First-principles data

According to DFT-PBEsol, Ir4NiCu (P3m1) (at the lattice parameters of Co4NiCu) has an average DOS within approximately ±0.2 eV of the Fermi level of 0.924 states/eV per atom.

At the DFT-PBEsol level, Co3PdNi4 (C2/m) (biaxially strained by +2% in the (100) plane, cell otherwise fixed) shows a magnetic moment of 1.02 μB/atom.